DFT results

crystal, space group, system, functional, result
(110)-oriented Mg5La2Y surface, #139, 5.2 Å thick film, r2SCAN, work function φ 3.4 eV
Fe3Co4NiB4, #35, -, LDA, electronic DOS in a window of about ±0.4 eV centered on the Fermi energy 0.825 states/eV per atom; electron spin polarization in an energy window around EF -42.66 %; maximum spin magnetic moment on a single atom 2.193 μB
Y3Au2Ag3, P-62m, "(10-10) surface, 12.8 Å film", PBEsol, work function φ 3.5 eV
CaB2GeO6, #148, "chromium incorporated on the germanium sublattice (CrGe), 1 out of 4", PBEsol+U+SOC, total spin magnetic moment of the cell 2 μB; maximum spin magnetic moment on a single atom 2.115 μB; magnitude of the largest atomic orbital magnetic moment 0.027 μB